Calculated properties

compound, symmetry, system, functional, result
Zr2Pd2InSb, I-42d, at 300 K, DFT-r2SCAN, 100 × F_cubic/F_harmonic at classical thermal displacements 14; percent of heat-carrying phonon scattering due to four-phonon processes 5; Wigner coherence term as a percentage of total κL 3
Mg3SeS2, Immm, at 300 K, DFT-r2SCAN, 100 × F_cubic/F_harmonic at classical thermal displacements 19; percent of heat-carrying phonon scattering due to four-phonon processes 11; Wigner coherence term as a percentage of total κL 4
GaAgGeS4, I-4, temperature: 300 K, DFT-r2SCAN, 100 × F_cubic/F_harmonic at classical thermal displacements 18; percent of heat-carrying phonon scattering due to four-phonon processes 16; Wigner coherence term as a percentage of total κL 3
WNbCa2O6, P21/c, temperature: 600 K, r2SCAN+U, 100 × F_cubic/F_harmonic at classical thermal displacements 22; percent of heat-carrying phonon scattering due to four-phonon processes 15; Wigner coherence term as a percentage of total κL 26
La2AgGaSe5, Cmc21, at 300 K, r2SCAN+rVV10, 100 × F_cubic/F_harmonic at classical thermal displacements 19; percent of heat-carrying phonon scattering due to four-phonon processes 19; Wigner coherence term as a percentage of total κL 25
ordered Zr0.125Ti0.875N, Fm-3m, temperature: 300 K, DFT-r2SCAN, 100 × F_cubic/F_harmonic at classical thermal displacements 14; percent of heat-carrying phonon scattering due to four-phonon processes 14
MnZnY2O6, P21/c, temperature: 300 K, r2SCAN+U, 100 × F_cubic/F_harmonic at classical thermal displacements 14; percent of heat-carrying phonon scattering due to four-phonon processes 7; Wigner coherence term as a percentage of total κL 10
FeOF, P42/m, temperature: 600 K, r2SCAN+U, 100 × F_cubic/F_harmonic at classical thermal displacements 22; percent of heat-carrying phonon scattering due to four-phonon processes 12; Wigner coherence term as a percentage of total κL 16
RuAlSr4O8, Cmmm, temperature: 300 K, DFT-r2SCAN, 100 × F_cubic/F_harmonic at classical thermal displacements 14; percent of heat-carrying phonon scattering due to four-phonon processes 7; Wigner coherence term as a percentage of total κL 5
Co2MnS4, Fd-3m, at 600 K, DFT-r2SCAN, 100 × F_cubic/F_harmonic at classical thermal displacements 22; percent of heat-carrying phonon scattering due to four-phonon processes 7; Wigner coherence term as a percentage of total κL 4
Ga4MnMgSe8, C2, temperature: 600 K, r2SCAN+rVV10, 100 × F_cubic/F_harmonic at classical thermal displacements 26; percent of heat-carrying phonon scattering due to four-phonon processes 15; Wigner coherence term as a percentage of total κL 5
Ca3NbN3, Cmcm, at 600 K, DFT-r2SCAN, 100 × F_cubic/F_harmonic at classical thermal displacements 21; percent of heat-carrying phonon scattering due to four-phonon processes 18; Wigner coherence term as a percentage of total κL 15
Ag2CdSnS4, Pmn21, at 300 K, r2SCAN+rVV10, 100 × F_cubic/F_harmonic at classical thermal displacements 24; percent of heat-carrying phonon scattering due to four-phonon processes 34; Wigner coherence term as a percentage of total κL 20
Zr3Y4O12, P-1, temperature: 600 K, DFT-r2SCAN, 100 × F_cubic/F_harmonic at classical thermal displacements 19; percent of heat-carrying phonon scattering due to four-phonon processes 7; Wigner coherence term as a percentage of total κL 24
Fe2Sr2LiN3, C2/c, temperature: 600 K, DFT-r2SCAN, 100 × F_cubic/F_harmonic at classical thermal displacements 27; percent of heat-carrying phonon scattering due to four-phonon processes 9; Wigner coherence term as a percentage of total κL 12
CuLaO3, Ama2, temperature: 300 K, DFT-r2SCAN, 100 × F_cubic/F_harmonic at classical thermal displacements 15; percent of heat-carrying phonon scattering due to four-phonon processes 3; Wigner coherence term as a percentage of total κL 2
AlBeNa3Si2O8, P21212, temperature: 300 K, DFT-r2SCAN, 100 × F_cubic/F_harmonic at classical thermal displacements 15; percent of heat-carrying phonon scattering due to four-phonon processes 12; Wigner coherence term as a percentage of total κL 19
Ga2MgTeO6, C2/c, temperature: 600 K, DFT-r2SCAN, 100 × F_cubic/F_harmonic at classical thermal displacements 22; percent of heat-carrying phonon scattering due to four-phonon processes 9; Wigner coherence term as a percentage of total κL 16
DyPS4, I41/acd, temperature: 300 K, DFT-r2SCAN, 100 × F_cubic/F_harmonic at classical thermal displacements 16; percent of heat-carrying phonon scattering due to four-phonon processes 6; Wigner coherence term as a percentage of total κL 18
Ce2CdO2Se2, P42/nmc, at 600 K, DFT-r2SCAN, 100 × F_cubic/F_harmonic at classical thermal displacements 26; percent of heat-carrying phonon scattering due to four-phonon processes 14; Wigner coherence term as a percentage of total κL 9
GaScNiO4, Imma, temperature: 300 K, r2SCAN+U, 100 × F_cubic/F_harmonic at classical thermal displacements 17; percent of heat-carrying phonon scattering due to four-phonon processes 4; Wigner coherence term as a percentage of total κL 2
CdPtF6, R-3, at 300 K, DFT-r2SCAN, 100 × F_cubic/F_harmonic at classical thermal displacements 18; percent of heat-carrying phonon scattering due to four-phonon processes 20; Wigner coherence term as a percentage of total κL 10
CoZrSbO6, P42nm, at 600 K, r2SCAN+U, 100 × F_cubic/F_harmonic at classical thermal displacements 20; percent of heat-carrying phonon scattering due to four-phonon processes 9; Wigner coherence term as a percentage of total κL 21
Sc2Gd2BaO7, P42/mnm, temperature: 600 K, DFT-r2SCAN, 100 × F_cubic/F_harmonic at classical thermal displacements 19; percent of heat-carrying phonon scattering due to four-phonon processes 9; Wigner coherence term as a percentage of total κL 38
In4MnAgS8, R3m, temperature: 600 K, DFT-r2SCAN, 100 × F_cubic/F_harmonic at classical thermal displacements 30; percent of heat-carrying phonon scattering due to four-phonon processes 20; Wigner coherence term as a percentage of total κL 25
Mg7SiN6, Ibam, temperature: 600 K, DFT-r2SCAN, 100 × F_cubic/F_harmonic at classical thermal displacements 21; percent of heat-carrying phonon scattering due to four-phonon processes 14; Wigner coherence term as a percentage of total κL 27
IrAlYO6, P-31c, temperature: 300 K, DFT-r2SCAN, 100 × F_cubic/F_harmonic at classical thermal displacements 13; percent of heat-carrying phonon scattering due to four-phonon processes 3; Wigner coherence term as a percentage of total κL 3
BaB2S6, Cmce, temperature: 300 K, DFT-r2SCAN, 100 × F_cubic/F_harmonic at classical thermal displacements 16; percent of heat-carrying phonon scattering due to four-phonon processes 12; Wigner coherence term as a percentage of total κL 9
AlBa3S4Br, Pnma, temperature: 600 K, r2SCAN+rVV10, 100 × F_cubic/F_harmonic at classical thermal displacements 27; percent of heat-carrying phonon scattering due to four-phonon processes 15; Wigner coherence term as a percentage of total κL 41
CrCaBaF7, P2/c, temperature: 300 K, r2SCAN+U, 100 × F_cubic/F_harmonic at classical thermal displacements 19; percent of heat-carrying phonon scattering due to four-phonon processes 13; Wigner coherence term as a percentage of total κL 31
K2PdF4, C2/m, at 300 K, DFT-r2SCAN, 100 × F_cubic/F_harmonic at classical thermal displacements 24; percent of heat-carrying phonon scattering due to four-phonon processes 19; Wigner coherence term as a percentage of total κL 14
Al5CuS8 thiospinel, -, temperature: 300 K, DFT-r2SCAN, 100 × F_cubic/F_harmonic at classical thermal displacements 16; percent of heat-carrying phonon scattering due to four-phonon processes 5; Wigner coherence term as a percentage of total κL 5